Computed values

We ran r²SCAN-D4//ωB97X-D3(BJ) on the gas-phase protolysis Ru(dmpd)2 + CH3OH → Ru(CH3O)(dmpd) + Hdmpd (Hdmpd: 2,4-dimethyl-1,3-pentadiene, dmpd: 2,4-dimethylpentadienyl) (remark: the same calculation in ωB97M-V missed its lab check on activation energies; the saddle lies below the separated products) and found that its enthalpy of the singlet transition state relative to the separated reactants at 298 K is 34.1 kJ/mol.

We ran PBEsol on wurtzite AlN co-doped with Mg (16.7% of cation sites) and Hf (16.7% of cation sites) ((0001) film at -2% biaxial strain, one quasi-random Al32Mg8Hf8N48 cell, uniform polarization reversal through the layered hexagonal structure) (remark: not checked against measurements) and found that its ferroelectric switching barrier is 366.1 meV per formula unit, its ΔE between final and initial polarization states, E_final − E_initial, with dopants kept on their original sites is -5.7 meV per formula unit and its spontaneous polarization Ps (half the switched charge along c) is 127.6 μC/cm².

When a H adatom on Pt(100) is calculated with PBEsol (remark: the same calculation in r2SCAN+rVV10 missed its lab check on barriers), the adatom migration barrier for hopping in the most favourable direction is 0.230 eV.

We ran B2GP-PLYP-D3(BJ)//ωB97X-D3(BJ) on the ion-pair process e⁻ + Cr(CO)5(OH2) → [Cr(CO)4(OH2)]⁻ + [CO]⁺ + e⁻ (gas phase) (remark: not checked against measurements) and found that its thermochemical reaction threshold ΔE(0 K) is 14.25 eV.

We ran optB88-vdW//rev-vdW-DF2 on the reaction SiH4* + I* → SiH3* + HI* on Mo/Si-terminated tetragonal MoSi2(110) (remark: not checked against measurements) and found that its ΔE of reaction with adsorbates at infinite separation is 1.21 eV.

When Pt on the Zr site in ordered Hf0.5Zr0.5O2 in P21 (an ordered alloy) is calculated with DD-RSH-CAM (remark: spin-orbit coupling matters here, and is left out; less sure for a partly filled d or f shell; the carriers may be the host's own; a charge may not be stable), the transition level ε(3+/+) measured from the VBM is 1.44 eV and the transition level ε(3+/+) measured down from the CBM is 5.28 eV.

We ran PBEsol with a finer k-mesh on r²SCAN+rVV10 geometries on a shorted capacitor of wurtzite Al0.67Sc0.33N (0001) between Pt(111) electrodes (8 cation planes thick, ordered alloy with zigzag chains of the rarer cation, fcc Pt strained to fit the film, abrupt single-domain model, with Ta in place of the metal of the electrode's first plane at its top interface, at the top electrode) (remark: the same calculation in r2SCAN+rVV10 missed its lab check; an electrode reconstructed; includes any change in the interface's bonding) and found that its ΔΦB for electrons (P away from electrode − P toward electrode) is -0.93 eV.

When an isolated W adatom on Al(111) whose top layer contains Pd at a fraction of 1/4 is calculated with r²SCAN+rVV10 (remark: the adatom is metastable, as it's lower once it enters or rearranges the surface; the adatom is partly embedded, or the surface buckles under it; functionals disagree on its spin; the added element's arrangement is assumed), the energy change for site exchange with a surface atom is -2.587 eV.